Simulation summary

[r2SCAN+U shifted to the HSE06 gap] VTiPb2O6 (I4mm, #107): n⊥c (λ = 589 nm) = 2.30, refractive index nc at 589 nm = 2.38
[r2SCAN+U shifted to the HSE06 gap] TiVO4 (I41md): n⊥c (λ = 589 nm) = 2.72, refractive index nc at 589 nm = 2.69
[r2SCAN+rVV10 shifted to the HSE06 gap] C12H12ClNO5 (P21): refractive index for 589 nm light polarised at an angle of 50° to the a-axis = 1.67, index of refraction for b-polarized light (589 nm) = 1.72, refractive index n for 589 nm light polarised at 36° to the c axis = 1.80
[r2SCAN+rVV10 shifted to the HSE06 gap] MnCs2P2Se6 (P21/c, #14): refractive index n for 589 nm light polarised at 48° to the c axis = 2.27, index of refraction for b-polarized light (589 nm) = 2.39, refractive index for 589 nm light polarised at an angle of 11° to the a-axis = 2.54
[r2SCAN shifted to the HSE06 gap] Cs2V2O6·H2O (Pbcm, #57): RI at 589 nm (along a) = 1.81, index of refraction for b-polarized light (589 nm) = 1.76, refractive index nc at 589 nm = 1.75
[r2SCAN+U shifted to the HSE06 gap] Mn4MgO8 (R-3m, #166): n⊥c (λ = 589 nm) = 2.75, refractive index nc at 589 nm = 2.11
[r2SCAN shifted to the HSE06 gap] AuBi2GdO6 (P2/m, #10): refractive index for 589 nm light polarised at an angle of 34° to the a-axis = 2.34, index of refraction for b-polarized light (589 nm) = 2.51, refractive index n for 589 nm light polarised at 25° to the c axis = 2.57
[r2SCAN+U shifted to the HSE06 gap] CoSbAsO6 (P-31c): n⊥c (λ = 589 nm) = 2.03, refractive index nc at 589 nm = 1.95
[r2SCAN+rVV10 shifted to the HSE06 gap] AgF2 (Immm): RI at 589 nm (along a) = 2.65, index of refraction for b-polarized light (589 nm) = 1.64, refractive index nc at 589 nm = 1.93
[r2SCAN shifted to the HSE06 gap] ScAgF5 (Immm, #71): RI at 589 nm (along a) = 1.63, index of refraction for b-polarized light (589 nm) = 1.55, refractive index nc at 589 nm = 1.80
[r2SCAN+rVV10 shifted to the HSE06 gap] TiCdCs2S4 (Fddd, #70): RI at 589 nm (along a) = 2.23, index of refraction for b-polarized light (589 nm) = 2.14, refractive index nc at 589 nm = 2.12
[r2SCAN+U shifted to the HSE06 gap] Li3Nb2VO6 (C2/m): refractive index n for 589 nm light polarised at 33° to the c axis = 2.07, refractive index for 589 nm light polarised at an angle of 49° to the a-axis = 2.84, index of refraction for b-polarized light (589 nm) = 5.52
[r2SCAN shifted to the HSE06 gap] KLiU2S5 (I4/mcm): n⊥c (λ = 589 nm) = 2.92, refractive index nc at 589 nm = 2.49
[r2SCAN+U+rVV10 shifted to the HSE06 gap] Li2CaMnI6 (R3): n⊥c (λ = 589 nm) = 2.10, refractive index nc at 589 nm = 2.11
[r2SCAN+rVV10 shifted to the HSE06 gap] Cr2ScRb3Se6 (C2/m, #12): refractive index at 589 nm normal to the ab plane = 2.69, index of refraction for b-polarized light (589 nm) = 3.30, RI at 589 nm (along a) = 3.32
[r2SCAN shifted to the HSE06 gap] SrS2O7 (P-1, #2): n(589 nm) at 45° from the b axis = 1.47, refractive index n for 589 nm light polarised at 35° to the c axis = 1.47, refractive index for 589 nm light polarised at an angle of 28° to the a-axis = 1.48